Calculated properties

With B2GP-PLYP-D3(BJ)//ωB97X-D3(BJ), we obtain for neutral loss of OH on electron ionization of gaseous WO(OH) (products: WO⁺ + OH + 2 e⁻) (remark: not checked against measurements) a minimum energy thermochemically required for the reaction at 0 K of 12.70 eV.

Calculations on anatase TiO2 with 1 Be for Ti and 1 O vacancy in 8 formula units (lowest arrangement found, stress-free, space group P1, the ideal anatase cell's axes a ≤ b) with DFT-LDA (remark: the same calculation in PBEsol on the r2SCAN+rVV10 structure missed its lab check) yield a clamped-ion permittivity ε<sub>∞</sub>,a of 5.90, a high-frequency dielectric constant along b of 5.34 and an ε^∞_cc of 5.52.

With rev-vdW-DF2, we obtain for a supported Sb_3 cluster on bare GaN(10-10) (lowest-energy structure found, unreacted with the surface) (remark: the same calculation in r2SCAN+rVV10 missed its lab check) an E<sub>b</sub> = [n E<sub>adatom</sub>/slab − E<sub>cluster</sub>/slab − (n − 1) E<sub>slab</sub>]/n of 0.68 eV, an energy required to detach a single atom from the cluster onto the bare surface as an isolated adatom of 0.48 eV and a binding energy per atom relative to free atoms (positive = bound) of 3.13 eV.

Calculations on Rh replacing Ga in Ga1 In1 O4 Zn1 (P2/m) (cation-ordered supercell, global-minimum configuration found per charge state) with hybrid DFT (HSE06) (remark: not checked against measurements) yield a charge-state +2 relaxation volume, Fermi level pinned to the valence band edge of 8.4 Å3, an Ω<sub>rel</sub> for q = +2 with E<sub>F</sub> at the conduction-band minimum of 15.8 Å3, a slope of defect formation energy vs. (001) biaxial tensile strain, charge state +2, Fermi level at VBM of 25 meV/% and a slope of defect formation energy vs. tensile strain, uniaxial stress along [100], charge +2, Fermi level at the valence band edge of -14 meV/%.

With DFT (r2SCAN), we obtain for Sn-doped polar orthorhombic Hf<sub>0.5</sub>Zr<sub>0.5</sub>O<sub>2</sub> (Pca2₁) with Sn on 6.25% of cation sites (σ = 0, Hf<sub>15</sub>Zr<sub>15</sub>Sn<sub>2</sub>O<sub>64</sub> SQS (one configuration), homogeneous P reversal through P4_2/nmc) (remark: not checked against measurements) a ΔE<sub>sw</sub> (switching barrier) of 57.7 meV per formula unit, an energy difference between the reversed and initial states at fixed dopant positions of 1.5 meV per formula unit and a P<sub>sp</sub> (half the switching charge along c) of 49.7 μC/cm².

Calculations on the protolytic elimination of HCl from MoCl<sub>4</sub> + HI to form MoCl<sub>3</sub>I in the gas phase with r2SCAN-D4//ωB97X-D3(BJ) (remark: the same calculation in ωB97M-V missed its lab check on activation energies) yield an enthalpic barrier at 298 K from infinitely separated reactants along the triplet reaction path of 53.4 kJ/mol.

With LAK on r2SCAN geometries, we obtain for a Ga atom (neighbours O at 1.81, 1.84, 1.88 and 1.89 Å; nearest metal In at 3.01 Å; 1.97 Å from the defect) at an O vacancy (charge +1; the missing O was bonded to 3 Ga; nearest metals Ga at 1.9 Å, Ga at 2.0 Å, Ga at 2.5 Å, In at 3.2 Å and Ga at 3.3 Å) in amorphous In-Ga oxide (In:Ga = 1:2) (remark: a learned potential made the glass; it may ionize in a larger cell; this form is never the stable one in HSE06) a l = 0 component of the spin population in the atom's PAW augmentation sphere of 0.005 electrons, a p-orbital spin population in the atom's PAW sphere of 0.004 electrons and an atomic d spin population ρ<sub>d</sub> within the PAW radius of 0.004 electrons.

With transition-state theory on ωB97M-V//r2SCAN+rVV10, we obtain for the reaction AcOH → OAc* + H* (by O-H scission; AcOH = acetic acid) on a-TiO<sub>2</sub> (4.1 OH/nm²) (10 Pa gas pressure, 1.46 nm² cell) (remark: r2SCAN+rVV10 missed its lab check on sticking probabilities; one patch of a glass that a learned potential made; with estimated vibrations) a log k (base 10, k in s⁻¹) for the surface reaction from the adsorbed state at 250 °C of 10.4.

With RPBE//rev-vdW-DF2, we obtain for BC on the Si-terminated (10-12) surface of NbSi<sub>2</sub> (remark: the same calculation in rev-vdW-DF2 missed its lab check) a formation energy referenced to gas-phase BH<sub>3</sub>, CH<sub>4</sub> and H<sub>2</sub> of 0.73 eV.

With ωB97M-V//ωB97X-D3(BJ), we obtain for gaseous Ge(SH)4 (name: tetrakis(sulfanyl)germane) a contribution of sulfur 3p atomic orbitals to the molecular orbital holding the excess electron in the relaxed anion of 55 %, a contribution of germanium 4s atomic orbitals to the molecular orbital holding the excess electron in the relaxed anion of 25 %, a contribution of germanium 4p atomic orbitals to the molecular orbital holding the excess electron in the relaxed anion of 16 % and an excess-electron orbital RMS radius (optimised anion) of 2.5 Å.

With r2SCAN+rVV10, we obtain for the reaction Si-CH3 + HBr → Si-Br + CH4 of one molecule with one Si-CH3 bond in non-crystalline SiCN hydrogenated to 39 at.% H (cell formula Si<sub>36</sub>N<sub>22</sub>C<sub>28</sub>H<sub>54</sub>) (one representative reaction site, r(Si–C) = 1.87 Å, first shell of attacked Si: 1 H + 3 C, of leaving C: 3 H + 1 Si, at 105°, 113° and 114° from the C–Si bond) (remark: not checked against measurements; the glass is a bond-switching model) an insertion energy of the intact molecule from the gas phase to a site beside the bond in the empty glass of -0.15 eV.

With optB88-vdW//r2SCAN+rVV10, we obtain for the reaction MoO2Cl2 → MoO2Cl* + Cl* at a full inhibitor layer of hexanethiol (bound by HexSH → C6H13* + S* + ½ H2; 2.6 per nm²) on pristine Mo(110) (slab cell with a surface area of 1.54 nm²) (remark: not checked against measurements; the inhibitors move aside, over an unknown barrier) an energy of the adsorbed products relative to the separated reactants of -2.36 eV.

With PBE0-D3(BJ)//ωB97X-D3(BJ), we obtain for the gas-phase dissociative electron attachment e⁻ + CF3CF=CHF → CHF=CF + CF3⁻ (parent molecule: (Z)-1,2,3,3,3-pentafluoropropene) (remark: not checked against measurements) a minimum energy thermochemically required for the reaction at 0 K of 3.01 eV.

With RPBE on r2SCAN geometries, we obtain for Ti replacing Mo in Mo2 N1 (I4<sub>1</sub>/amd) (remark: not checked against measurements; the host's order may not be its lowest; the perfect host can distort, which makes this less sure; the ideal crystal is unstable in this method; may not be converged with the cell's size) a heat of solution of titanium (references: bulk Ti and bulk Mo) of -2.25 eV.

Calculations on the dissociation of adsorbed NH<sub>3</sub> into adsorbed NH<sub>2</sub> and H on Ru(0001) at an EtCp precoverage of 1.3 nm⁻² (lateral cell area: 1.59 nm²) with harmonic transition-state theory on rev-vdW-DF2 (remark: this method missed its lab check on clean surfaces' barriers) yield a log10 k<sub>fwd</sub> (s⁻¹) at 200 °C of 1.9, a log10 k<sub>fwd</sub> (s⁻¹) at 300 °C of 3.8, a log10 k<sub>fwd</sub> (s⁻¹) at 400 °C of 5.2 and a log10 k<sub>b</sub> (s⁻¹ per site, unit coverages) at 300 °C of 1.6.

Calculations on host Hf-O bond close to the interface of an amorphous HfO<sub>2</sub> film on amorphous In<sub>2</sub>O<sub>3</sub> (2.0 Å into the amorphous HfO2 from interface 1, total charge 0, reaction: Hf-O + H2O → Hf-OH + H-O) with r2SCAN+rVV10 (remark: one path at one site in one model; the bonds that change differ from those named; may include a change elsewhere in the stack; not checked against measurements) yield an E<sub>a</sub> (forward) of 1.30 eV, an E<sub>a</sub>,rev of 1.37 eV and a reaction energy (negative = exothermic) of -0.07 eV.